When the recoil ejection of HfCl2 from the surface of reconstructed clean m-HfO2(001) surface, subsequently with O exchanged for 2 Cl (5.7 per nm²) (kick along the outward normal to the group HfCl2 as a whole, which has 1 Hf-O and 2 Hf-Cl bonds to the surface and whose Hf lies 1.98 Å below the highest atom, 1.06 nm² cell at 0 K) is calculated with r2SCAN molecular dynamics (remark: not checked against measurements), the estimated outward kinetic energy Ek retained by HfCl4 after ejection by a recoil of 4.181 eV is 0.24 eV, the estimated outward kinetic energy Ek retained by HfCl4 after ejection by a recoil of 4.411 eV is 0.44 eV, the estimated outward kinetic energy Ek retained by HfCl4 after ejection by a recoil of 5.908 eV is 1.60 eV, the estimated outward kinetic energy Ek retained by HfCl4 after ejection by a recoil of 9.846 eV is 4.95 eV and the estimated outward kinetic energy Ek retained by HfCl4 after ejection by a recoil of 16.41 eV is 9.89 eV.